DFT results

crystal, symmetry, system, method, result
BeZnSe2, R-3m, -, r2SCAN, volume 16.8 Å3/atom
CdSb2Sr2, "Cmc21, #36", -1% [001] uniaxial strain, HSE06, theoretical direct band gap 1.275 eV; strain energy 0.269 meV per atom; applied uniaxial stress (σ > 0 for tension) -0.249 GPa